Task: estimate the PBE result for Y₄TaSbNb₂O₁₆ [C2] (remark: doubtful: it includes the strain energy of another functional's geometry).
Answer: mixing enthalpy with respect to C2 Y₂TaNbO₈ and C2 Y₂SbNbO₈ 0.199 meV per atom